As1 Ga1 In4 Sb4 [#44] by PBEsol => elastic Debye temperature 209.7 K